[LDA] ZnIn5 [R32], +1% biaxial strain in the (0001) plane: density of states within about 0.2 eV of the Fermi level = 0.462 states/eV per atom
[LDA] Zn2TeSe [R-3m], on the lattice of Mn2TeSe: density of states within about 0.2 eV of the Fermi level = 0.326 states/eV per atom, mean Fermi velocity = 5.565 10⁵ m/s
[PBEsol] beta-tin Ge [I41/amd]: density of states within about 0.2 eV of the Fermi level = 0.411 states/eV per atom, mean Fermi velocity = 13.18 10⁵ m/s
[PBEsol] CuAlAsI, 2D form, +2.4% biaxial strain in its plane: density of states within about 0.2 eV of the Fermi level = 0.541 states/eV per atom
[PBE] Mn2Sb [P4/nmm], +2.25% shear strain between [001] and [110] (remark: not the ground state): density of states within about 0.2 eV of the Fermi level = 0.898 states/eV per atom, spin polarisation near the Fermi level = -17.50 %, largest spin moment on one atom = 2.894 μB; vs observed: unstrained Mn2Sb (Cu2Sb type, P4/nmm): ordered moment 3.9 μB (for Mn, Mn2 site, antiparallel to Mn1)
[optB88-vdW] TiMo intermetallic [R-3m]: density of states within about 0.2 eV of the Fermi level = 1.266 states/eV per atom, mean Fermi velocity = 4.043 10⁵ m/s, energy relative to the Cmmm structure = 249.0 meV/atom
[rev-vdW-DF2] Zn2SSe [Amm2]: density of states within about 0.2 eV of the Fermi level = 0.159 states/eV per atom, mean Fermi velocity = 3.317 10⁵ m/s
[r2SCAN+rVV10] Ba₃Hf₃Al₂N₂ (barium hafnium aluminum nitride) [P-4m2]: density of states within about 0.2 eV of the Fermi level = 0.623 states/eV per atom
[LDA] Bi₂FeAlO₆ (bismuth iron aluminum oxide) [I4/m]: density of states within about 0.2 eV of the Fermi level = 0.478 states/eV per atom, spin polarisation near the Fermi level = -98.25 %, largest spin moment on one atom = 0.860 μB
[PBE] W₂IrPt intermetallic [Pmm2]: density of states within about 0.2 eV of the Fermi level = 0.497 states/eV per atom, mean Fermi velocity = 5.138 10⁵ m/s, shear modulus (Hill average) = 179.4 GPa, Young's modulus (Hill average) = 453.4 GPa, Drude plasma energy (mean over directions) = 5.240 eV, resistivity times mean free path, ρλ (mean over directions) = 10.63 10⁻¹⁶ Ω m²
[PBE] rock salt lanthanum antimonide, at 2 GPa: density of states within about 0.2 eV of the Fermi level = 0.146 states/eV per atom, Drude plasma energy (mean over directions) = 1.619 eV, resistivity times mean free path, ρλ (mean over directions) = 98.40 10⁻¹⁶ Ω m²
[PBEsol] ZrWMo2N4 [P2/m], at 4.5 GPa: density of states within about 0.2 eV of the Fermi level = 0.434 states/eV per atom